Calculated properties

r2SCAN meta-GGA run on a Σ5(210) grain boundary in Cu with O in hole 2, in a 2-fold cell finished: mean segregation energy ΔE_seg per point defect = -1.10 eV, specific grain-boundary energy = 0.39 J/m^2, volume expansion per unit boundary area = 0.602 Å
LDA (Quantum ESPRESSO, on a learned potential's structure) run on a (10-12) grain boundary in Ru with C in hole 1 finished: mean segregation energy ΔE_seg per point defect = -0.14 eV, specific grain-boundary energy = 0.96 J/m^2
r2SCAN meta-GGA run on Σ3(112) GB in Mo with a vacancy at its large-volume site, in a 2× supercell finished: mean segregation energy ΔE_seg per point defect = -0.483 eV, specific grain-boundary energy = 2.354 J/m^2, volume expansion per unit boundary area = 0.498 Å, RA product = 0.843 fΩ m²
r2SCAN (VASP, on a learned potential's structure, grain ang: 15, mesh ang: 32, relaxed ang: 10) run on a Σ11(113) grain boundary in Mo with C in hole 2 finished: mean segregation energy ΔE_seg per point defect = -1.92 eV, specific grain-boundary energy = 1.08 J/m^2
r2SCAN (our DFT code, on a learned potential's structure, mesh ang: 32) run on Σ19 grain boundary on the (116) plane of tungsten with boron in interstitial hole 2 finished: mean segregation energy ΔE_seg per point defect = -3.88 eV, specific grain-boundary energy = 0.77 J/m^2
r2SCAN meta-GGA run on Cu Σ17(530) GB with S substituting for Cu at the small-volume site finished: mean segregation energy ΔE_seg per point defect = -1.10 eV, specific grain-boundary energy = 0.47 J/m^2, volume expansion per unit boundary area = 0.641 Å, RA product = 0.498 fΩ m²
HSE06 (VASP, on a learned potential's structure, coarse mesh) run on Σ5(210) Cu grain boundary with C at interstitial sites 1 and 2 finished: mean segregation energy ΔE_seg per point defect = -1.63 eV, specific grain-boundary energy = -2.74 J/m^2
r2SCAN (our DFT code, on a learned potential's structure, mesh ang: 32) run on (11-21) Ru GB with O solute in interstitial void 2 finished: mean segregation energy ΔE_seg per point defect = -0.77 eV, specific grain-boundary energy = 0.45 J/m^2